crystal  case  functional  remark  result
gaseous NbCl2  name: niobium dichloride  binary-encounter-Bethe (BEB) theory on Hartree-Fock orbitals with an ωB97M-V threshold  not checked against measurements; Hartree-Fock's electronic state may differ from DFT's  total electron-impact ionization cross section at the peak 11.0 Å²; electron energy at the peak of the ionisation cross section 68 eV
M-phase (P21/c) HfO2 (110) film with 5 layers of metal ions and vacuum on both sides  nothing adsorbed on either face  one-shot HSE06 on r2SCAN+rVV10 orbitals and geometries  not checked against measurements  surface energy γ (mean of both faces) 1.7 J/m^2; total energy relative to the bulk m-phase (P21/c) 819.1 meV per cation
monoclinic P21/c HfO2 with 6.25% cation-site In doping and 1.56% of O sites vacant for charge compensation  film constrained in plane to the (111) net of the polar phase, biaxially strained by +2%, own lowest-energy orientation, alloy modeled by one Hf30In2O63 SQS  HSE06 on r2SCAN+rVV10 geometries  not checked against measurements  theoretical bandgap energy (counting any defect levels) 4.8 eV
[CoCl3(H2O)3]- in aqueous media  octahedral, S = 3/2  B3LYP-D4/C-PCM with 12 explicit outer waters  -  average cobalt–chlorine bond length 2.479 Å; average Co–O distance to the coordinated water molecules 2.179 Å; number of solute–outer water hydrogen bonds with the solute as donor 5; number of H-bonds accepted by the solute from the outer waters 9
SiC (4H polytype, (0001) surface, each top Si singly H-terminated)  etch step (*C)3SiH + NF2(g) → (*C)3Si• + NHF2(g) (NF2• taking H), periodic slab with a lateral area of 0.98 nm²  r2SCAN+rVV10  on the hexagonally stacked one of this polytype's two terraces; charges from the smooth valence density  QTAIM charge of the reacting Si atom in the transition state 2.22 e; QTAIM charge of the reacting H atom in the transition state 0.07 e; QTAIM charge of the reacting N atom in the transition state 0.40 e
the aqueous cleavage of the Ge-O bond of GeH2(SiH3)-OH (a cluster model of SiGe) by H2O2 (keeping its O-O bond)  3 further explicit waters, etchant at 1 mol/L, associative path  ωB97M-V/SMD//B3LYP-D4  this method missed its lab check  electronic energy of the pre-reaction complex with respect to the separated reactants -32.9 kJ/mol; electronic energy of TS1 (Ge–O bond formation and 2 H transfers) relative to the separated reactants 43.5 kJ/mol; E_el(adduct intermediate) − E_el(separated reactants) 43.0 kJ/mol; electronic energy of the second transition state (Ge–O bond breaking with 2 hydrogen transfers) with respect to the isolated reactants 43.6 kJ/mol; electronic energy ΔE of the product complex referenced to the free reactants -31.1 kJ/mol
an O vacancy near the interface of amorphous Al2O3 on amorphous InGa3Zn2O8  1.2 Å into the amorphous Al2O3 from interface 2, at a site bonded to 3 Al  r²SCAN  one site in one model; shallow levels aren't counted; a nearby site is lower; a lower state of another sort isn't counted; a lower structure may be missing  stable charge state across the a-InGa3Zn2O8 band gap 2 e
amorphous Si3N4 with surface densities of 4.3 NH2 and 4.3 NH per nm²  reaction [C6H4N3]* + HfCl4 → Cl* + [C6H4N3]HfCl3 at a full inhibitor layer of benzotriazole (bound by benzotriazole + NH2* → C6H4N3* + NH3; 3.4 per nm²), less one molecule per cell,, lateral cell area: 1.16 nm²  HSE06-D3(BJ)//r2SCAN+rVV10  not checked against measurements; its edge-sharing tetrahedra may be unusually reactive; one patch of a glass that a learned potential made; the slab has a lower form  reaction energy to the adsorbed products, relative to the separated reactants -1.18 eV; ΔE_r for non-interacting reactants going to non-interacting products 0.24 eV